{"compound": "Li3Al2CrO6", "space_group": "No. 12", "method": "Boltzmann equation in r²SCAN+U", "remark": "without scattering by spins", "ratio of the best direction's lattice thermal conductivity to the worst's at 300 K by the Boltzmann equation in r2SCAN+U": 2.38, "lattice thermal conductivity in r2SCAN+U at 300 K in the worst direction [W/(m K)]": 7.70, "mean lattice thermal conductivity at 300 K by the Boltzmann equation in r2SCAN+U [W/(m K)]": 14.36}
{"compound": "BaSi", "space_group": "No. 63", "system": "gap: HSE06, wavelength: 260, period: 100, width: 30, height: 150", "method": "Meep, on r²SCAN", "wire grid's extinction ratio at 260 nm [dB]": 23.7, "wire grid's transmittance at 260 nm [%]": 48}